{"compound": "chalcopyrite CuInTe2", "system": "H_i center", "method": "r2SCAN+rVV10 with HSE06 band edges", "E(+1/-1) - E_VBM [eV]": 0.53, "E_CBM - E(+1/-1) [eV]": 0.49}
{"compound": "FeB-type YbCu", "system": "(100) facet, Cu termination above Yb", "method": "r²SCAN", "specific surface energy [J/m²]": 1.3}
{"compound": "monoclinic MgZn2(AsO4)2", "space_group": "P21/c", "system": "Mo_As center", "method": "r2SCAN with HSE06 band edges", "number of unpaired spins in charge state +1": 0.00, "number of unpaired spins in charge state 0": 1, "number of unpaired spins in charge state -1": 0.00}
{"compound": "orthorhombic LaOS", "space_group": "Cmce", "system": "V_O^× center, oxygen-rich environment", "method": "r²SCAN", "formation energy before relaxation [eV]": 7.01, "total moment difference (final − initial) [μ_B]": 0.0}
{"compound": "SrGa2Ge2O8", "space_group": "P21/c", "system": "La on Sr's site, in the growth that favours it most", "method": "r2SCAN with HSE06 band edges", "remark": "further charges may be stable", "formation energy with the Fermi level at midgap [eV]": -0.65}
{"compound": "orthorhombic KBaPO4", "space_group": "Pnma", "system": "(101) facet, 2 O termination above K", "method": "r²SCAN", "specific surface energy [J/m²]": 0.6}
{"compound": "antiperovskite Mn4N", "space_group": "Pm-3m", "system": "dilute Ta_Mn center", "method": "r²SCAN", "remark": "with a chemical potential of -0.04 eV for the replaced atom", "solution energy relative to the elemental solute [eV]": -0.22}
{"compound": "Al11O15N", "space_group": "P1", "system": "neutral N vacancy, N-rich", "method": "r²SCAN", "formation energy [eV]": 6.3}
{"compound": "V2SiO4", "space_group": "Pnma", "system": "(010) surface, ending in half a plane of V over O, from the bulk band edges", "method": "r2SCAN+U", "conduction band minimum below the vacuum level [eV]": 1.6}
{"compound": "wurtzite GaN", "space_group": "P63mc", "system": "B on Ga's site next to a vacancy of N", "method": "r²SCAN", "metastable E(+3/+2) - E_VBM [eV]": 0.24, "metastable E(+2/+1) - E_VBM [eV]": 0.07}
{"compound": "leiteite ZnAs2O4", "system": "electron self-trapping", "method": "r2SCAN+rVV10", "self-trapping energy EST [eV]": 0.51, "depth of the level below the bottom of the conduction band [eV]": 1.89, "lattice deformation energy [eV]": 1.38, "hopping activation energy Ea [eV]": 0.17}
{"compound": "Na2Cu(SO4)2·2H2O", "space_group": "P21/c", "system": "(010) surface, ending in H over O", "method": "r²SCAN", "atom-projected moment m of the Cu atoms closest to the surface [μ_B]": 0.73}